Compound, Case, Method, Remark, "Dissociation energy into 2 separate interstitial F atoms 5.5 Å into amorphous SiO₂ (positive if bound), Fermi level at the valence band maximum of amorphous HfO₂ [eV]", "Binding energy relative to 2 separated F interstitials 5.5 Å deep in amorphous SiO₂ (positive for binding), with the Fermi level at the a-HfO₂ midgap [eV]"
"O vacancy plus 2 F near the a-HfO₂/a-SiO₂ heterointerface, model 2", "within non-crystalline HfO₂, 0.3 Å from interface no. 1", r2SCAN meta-GGA, one site in one model; a lower structure may be missing; not checked against measurements, 4.10, 5.34